Computed values

HfSi29N40 in Pm, No. 6 by r2SCAN meta-GGA → mean atomic volume 10.6 Å^3/atom
Ca16SnGe15O48 in P-1, No. 2 by r2SCANh → mean atomic volume 10.4 Å^3/atom